Simulation summary

formula, system, method, maximum spin population from Hirshfeld analysis on one lone oxygen atom attached to the central tungsten atom, Hirshfeld spin density on each hydroxide ligand
gaseous WO2(OH)2⁺, "doublet, cation of: dihydroxodioxotungsten", ωB97X-D3(BJ), 0.87, 0.00